First-principles data

Calculations on Ag2F8HgRh (P2/m) with r2SCAN yield a magnetization of 0.065 T and a P(E_F) of -98 %.
With r2SCAN, we obtain for AlNi8Si2 (Immm) an ε_2^inter(0.5 eV) of 70, an ε_2^inter(0.75 eV) of 57, an ε_2^inter(1 eV) of 52, an ε_2^inter(1.25 eV) of 41, an ε_2^inter(1.5 eV) of 34 and an ε_2^inter(2 eV) of 18.
With r²SCAN+rVV10, we obtain for Th3As4 (I-43d) a band gap pressure coefficient of -16.5 meV/GPa, a calculated band gap volume deformation potential of 1.73 eV, a calculated direct band gap deformation potential ∂E_g,dir/∂ln V of 0.34 eV and a bulk modulus of 105 GPa.
With r2SCAN, we obtain for AuLaO3Sr (Cmcm) a per-atom electron population of the occupied La(5d) states of 1.3, a mean energy of the filled lanthanum 5d states measured from the valence band edge of -2.40 eV, a per-atom electron population of the occupied La(4f) states of 0.2, a mean energy of the filled lanthanum 4f states measured from the valence band edge of -1.19 eV, a per-atom electron population of the occupied Au(5d) states of 9.3 and a mean energy of the filled gold 5d states measured from the valence band edge of -3.27 eV.